Simulation summary

| compound | system | method | remark | segregation energy from the film's middle (negative if favorable) [eV per Sm] |
|---|---|---|---|---|
| T-phase (P42/nmc) HfO$_2$ (101) film with 6 layers of metal ions and vacuum on both sides | 3.6 × 3.6 × 5.2 Å cell setting, bare surfaces, 2 Hf replaced by Sm in the topmost cation layer and 1 O removed from the slab per 45 Å² cell | r²SCAN+rVV10 | this method missed its lab check; the doped film is only metastable; the doped film is only metastable with the dopants in the middle | -0.924 |